Computed values

Formula; Space group; Functional; Result
F6Ge2Zn; C2/c, No. 15; r2SCAN + spin-orbit coupling; "valence-band spin-splitting energy 0.00 meV; coefficient α of the SOC-induced valence-band spin splitting 0.00 eV Å; conduction band spin-splitting energy 0.00 meV; conduction-band spin-splitting coefficient α 0.00 eV Å"
BaMgNbO6Y; P1, No. 1; r2SCAN + spin-orbit coupling; "valence-band spin-splitting energy 7 meV; coefficient α of the SOC-induced valence-band spin splitting 0.08 eV Å; conduction band spin-splitting energy 6 meV; conduction-band spin-splitting coefficient α 0.07 eV Å"
LiBH4; Pnma; r2SCAN + spin-orbit coupling; "valence-band spin-splitting energy 0.00 meV; coefficient α of the SOC-induced valence-band spin splitting 0.00 eV Å; conduction band spin-splitting energy 0.00 meV; conduction-band spin-splitting coefficient α 0.00 eV Å"
C9H12N8; P-1, No. 2; r2SCAN + spin-orbit coupling; "valence-band spin-splitting energy 0.00 meV; coefficient α of the SOC-induced valence-band spin splitting 0.00 eV Å; conduction band spin-splitting energy 0.00 meV; conduction-band spin-splitting coefficient α 0.00 eV Å"
I4PdTl2; P4/mmm, No. 123; r2SCAN + spin-orbit coupling; "valence-band spin-splitting energy 0.00 meV; coefficient α of the SOC-induced valence-band spin splitting 0.00 eV Å; conduction band spin-splitting energy 0.00 meV; conduction-band spin-splitting coefficient α 0.00 eV Å"
BiNaOSr2; P4/mmm, No. 123; r2SCAN + spin-orbit coupling; "valence-band spin-splitting energy 0.00 meV; coefficient α of the SOC-induced valence-band spin splitting 0.00 eV Å; conduction band spin-splitting energy 0.00 meV; conduction-band spin-splitting coefficient α 0.00 eV Å"
NaH2PO4·2H2O; P2_12_12_1, No. 19; r2SCAN + spin-orbit coupling; "valence-band spin-splitting energy 0.00 meV; conduction band spin-splitting energy 0.00 meV"
TlAgMg2S4; I-42m; r2SCAN + spin-orbit coupling; "valence-band spin-splitting energy 0.00 meV; coefficient α of the SOC-induced valence-band spin splitting 0.11 eV Å; conduction band spin-splitting energy 0.00 meV; conduction-band spin-splitting coefficient α 0.07 eV Å"
Cl4RbTl3; Cmmm, No. 65; r2SCAN + spin-orbit coupling; "valence-band spin-splitting energy 0.00 meV; coefficient α of the SOC-induced valence-band spin splitting 0.00 eV Å; conduction band spin-splitting energy 0.00 meV; conduction-band spin-splitting coefficient α 0.00 eV Å"
Na2TeI6; R-3; r2SCAN + spin-orbit coupling; "valence-band spin-splitting energy 0.00 meV; coefficient α of the SOC-induced valence-band spin splitting 0.00 eV Å; conduction band spin-splitting energy 0.00 meV; conduction-band spin-splitting coefficient α 0.00 eV Å"
Cs2O16S3U2; P-42_1m, No. 113; r2SCAN + spin-orbit coupling; "valence-band spin-splitting energy 4 meV; coefficient α of the SOC-induced valence-band spin splitting 0.06 eV Å; conduction band spin-splitting energy 3 meV"
C9H10ClNO; P-1, No. 2; r2SCAN + spin-orbit coupling; "valence-band spin-splitting energy 0.00 meV; coefficient α of the SOC-induced valence-band spin splitting 0.00 eV Å; conduction band spin-splitting energy 0.00 meV; conduction-band spin-splitting coefficient α 0.00 eV Å"